| crystal | system | method | remark | length of the new Sn-F bond in the product [Å] |
|---|---|---|---|---|
| hydroxylated rutile SnO2(110), with 4.7 terminal OH and 4.7 bridging OH per nm² | etch step *Sn + *OH + HF(g) + HF(g) → *Sn-F + HF(g) + H2O(g) (HF turning OH into H2O, with a second HF as the proton's relay), 1.29 nm² cell | r²SCAN+rVV10 | sensitive to the slab's thickness | 1.99 |